DFT results

In<sub>2</sub>NbVO<sub>8</sub> (space group I-4) was studied in LDA+U (remark: doubtful: it includes the strain energy of another functional's geometry), where its energy of mixing from InVO4 and InNbO4 in the I41/a structure equals -2.982 meV/atom.